Calculated properties

Calculations on Ru on Li's site in ferroelectric LiTaO3 [R3c] with r2SCAN with HSE06 band edges (remark: such peaks were too low in GaN) yield a vertical emission energy for radiative electron capture by the +3 state of 2.02 eV.
With r2SCAN with HSE06 band edges, we obtain for Sb on B's site in Al7BN8 [Cm] (an ordered alloy) (remark: a charge may not be stable; such peaks were too low in GaN) a PL peak position for radiative hole capture by the +1 charge state of 1.74 eV.
Calculations on a substitutional nitrogen impurity at the oxygen site in tetragonal lead titanate [No. 99] (Wyckoff position 2c, coordinated by 2 Ti at an average distance of 1.97 Å) with r2SCAN with HSE06 band edges (remark: such peaks were too low in GaN; this method missed its lab check on levels) yield a vertical emission energy for radiative electron capture by the 0 state of 1.45 eV.
Calculations on a substitutional phosphorus impurity at the cadmium site in wurtzite cadmium sulfide [No. 186] with r2SCAN+rVV10 with HSE06 band edges (remark: an unsure finite-size correction; such peaks were too low in GaN) yield a vertical emission energy for radiative electron capture by the +3 state of 0.61 eV.
Calculations on a substitutional phosphorus impurity at the oxygen site in wurtzite zinc oxide with r2SCAN with HSE06 band edges (remark: such peaks were too low in GaN; this method missed its lab check on levels) yield a PL peak position for radiative hole capture by the -1 charge state of 1.36 eV.
With r2SCAN+rVV10 with HSE06 band edges, we obtain for In on W's site in 2H-WSe2 [P63/mmc] (remark: such peaks were too low in GaN; this method missed its lab check on levels) a vertical emission energy for radiative electron capture by the 0 state of 0.79 eV.
Calculations on a substitutional hydrogen impurity at the oxygen site in rhombohedral yttrium oxyfluoride [No. 166] with r2SCAN with HSE06 band edges (remark: the carriers may be the host's own; such peaks were too low in GaN; this method missed its lab check on levels) yield a PL peak position for radiative hole capture by the -1 charge state of 4.00 eV.
Calculations on a substitutional strontium impurity at the silicon site in α-silicon nitride [No. 159] (Wyckoff position 6c, coordinated by 4 N at an average distance of 1.74 Å) with r2SCAN with HSE06 band edges + a polaron self-interaction correction (remark: a charge may not be stable; such peaks were too low in GaN) yield a vertical emission energy for radiative electron capture by the -1 state of 2.08 eV.
Calculations on La on Ge's site in zinc-blende GeSi [F-43m] with r2SCAN with HSE06 band edges (remark: not converged with the cell's size; a charge may not be stable; such peaks were too low in GaN; this method missed its lab check on levels) yield a vertical emission energy for radiative electron capture by the 0 state of 0.47 eV.
With r2SCAN with HSE06 band edges, we obtain for interstitial ruthenium in ceria (CeO₂) (remark: a lower state may be missing; an unsure finite-size correction; a charge may not be stable; such peaks were too low in GaN) a PL peak position for radiative hole capture by the +3 charge state of 0.88 eV.
With r2SCAN with HSE06 band edges, we obtain for a substitutional ruthenium impurity at the zirconium site in m-zirconia (remark: such peaks were too low in GaN) a PL peak position for radiative hole capture by the -1 charge state of 2.16 eV.
With r2SCAN with HSE06 band edges + a polaron self-interaction correction, we obtain for a substitutional sodium impurity at the hafnium site in triclinic HZO (HfZrO₄) [No. 2] (ordered phase of the alloy) (remark: a charge may not be stable; such peaks were too low in GaN) a vertical emission energy for radiative electron capture by the -2 state of 2.44 eV.
With r2SCAN+rVV10 with HSE06 band edges, we obtain for a substitutional chlorine impurity at the sulfur site in tungstenite (tungsten disulfide) [No. 194] (remark: such peaks were too low in GaN; this method missed its lab check on levels) a PL peak position for radiative hole capture by the 0 charge state of 0.81 eV.
With r2SCAN with HSE06 band edges, we obtain for a substitutional tantalum impurity at the dysprosium site in cubic dysprosium oxide (Wyckoff position 24d, coordinated by 6 O at an average distance of 2.28 Å) (remark: a charge may not be stable; such peaks were too low in GaN) a PL peak position for radiative hole capture by the +1 charge state of 3.58 eV.
With r2SCAN+rVV10 with HSE06 band edges, we obtain for interstitial As in h-BN [P63/mmc] (remark: a lower state may be missing; such peaks were too low in GaN) a PL peak position for radiative hole capture by the -1 charge state of 2.56 eV.
With r2SCAN with HSE06 band edges, we obtain for a substitutional arsenic impurity at the aluminum site in cubic aluminum phosphide (remark: such peaks were too low in GaN) a vertical emission energy for radiative electron capture by the +2 state of 1.14 eV.
With r2SCAN with HSE06 band edges + a polaron self-interaction correction, we obtain for interstitial lithium in zircon-type ZrSiO₄ (remark: a lower state may be missing; such peaks were too low in GaN) a PL peak position for radiative hole capture by the 0 charge state of 4.46 eV.
With r2SCAN with HSE06 band edges, we obtain for a substitutional carbon impurity at the oxygen site in ferroelectric orthorhombic hafnium oxide (site 4a, local environment Hf: 4, O: 3, mean bond length at the site 2.33 Å) (remark: such peaks were too low in GaN) a PL peak position for radiative hole capture by the -2 charge state of 2.15 eV.
With r2SCAN with HSE06 band edges + a polaron self-interaction correction, we obtain for a substitutional erbium impurity at the gallium site in monoclinic GaAl₇N₈ [No. 8] (ordered phase of the alloy) (remark: such peaks were too low in GaN) a vertical emission energy for radiative electron capture by the +1 state of 4.20 eV.
Calculations on interstitial Al in cubic Sc2O3 [Ia-3] with r2SCAN with HSE06 band edges (remark: a lower state may be missing; such peaks were too low in GaN) yield a PL peak position for radiative hole capture by the 0 charge state of 3.70 eV.
Calculations on Ni on Ta's site in Ta3N5 [Cmcm] (on the 8f site with 6 N neighbours at a mean 2.09 Å) with r2SCAN with HSE06 band edges (remark: such peaks were too low in GaN; this method missed its lab check on levels) yield a vertical emission energy for radiative electron capture by the -1 state of 0.57 eV.
Calculations on a substitutional rhodium impurity at the molybdenum site in molybdenite (molybdenum disulfide) [No. 194] with r2SCAN+rVV10 with HSE06 band edges (remark: such peaks were too low in GaN) yield a PL peak position for radiative hole capture by the -1 charge state of 0.65 eV.
With r2SCAN+rVV10 with HSE06 band edges, we obtain for Mo on In's site in zinc-blende InP [F-43m] (remark: such peaks were too low in GaN) a PL peak position for radiative hole capture by the 0 charge state of 0.96 eV.
Calculations on a substitutional zirconium impurity at the zinc site in zinc-blende ZnSe [No. 216] with r2SCAN with HSE06 band edges (remark: such peaks were too low in GaN) yield a PL peak position for radiative hole capture by the +1 charge state of 1.04 eV.
With r2SCAN with HSE06 band edges, we obtain for a substitutional gold impurity at the titanium site in rutile (titanium dioxide) (remark: such peaks were too low in GaN) a vertical emission energy for radiative electron capture by the +1 state of 0.92 eV.
Calculations on a substitutional silver impurity at the yttrium site in cubic yttrium oxide (site 8a, first coordination shell 6 × O, average site–O distance 2.28 Å) with r2SCAN with HSE06 band edges (remark: such peaks were too low in GaN) yield a vertical emission energy for radiative electron capture by the -1 state of 1.86 eV.
Calculations on interstitial cobalt in monoclinic YAl₃N₄ [No. 8] (ordered phase of the alloy) with r2SCAN with HSE06 band edges (remark: a lower state may be missing; a charge may not be stable; such peaks were too low in GaN) yield a vertical emission energy for radiative electron capture by the +2 state of 1.08 eV.
With r2SCAN with HSE06 band edges, we obtain for a substitutional rhenium impurity at the silicon site in α-quartz silica (remark: such peaks were too low in GaN) a vertical emission energy for radiative electron capture by the +1 state of 2.57 eV.
Calculations on a substitutional bismuth impurity at the gallium site in CuAu-ordered GaAlAs₂ (ordered phase of the alloy) with r2SCAN with HSE06 band edges (remark: such peaks were too low in GaN) yield a vertical emission energy for radiative electron capture by the +1 state of 0.88 eV.
With r2SCAN with HSE06 band edges, we obtain for a substitutional germanium impurity at the yttrium site in β-yttrium fluoride (remark: such peaks were too low in GaN; this method missed its lab check on levels) a vertical emission energy for radiative electron capture by the +1 state of 1.95 eV.
With r2SCAN with HSE06 band edges + a polaron self-interaction correction, we obtain for a substitutional boron impurity at the silicon site in sinoite (disilicon dinitride oxide) (remark: such peaks were too low in GaN; this method missed its lab check on levels) a vertical emission energy for radiative electron capture by the 0 state of 3.94 eV.
With r2SCAN with HSE06 band edges, we obtain for H on Si's site in diamond cubic Si [Fd-3m] (remark: not converged with the cell's size; such peaks were too low in GaN; this method missed its lab check on levels) a vertical emission energy for radiative electron capture by the +1 state of 0.64 eV.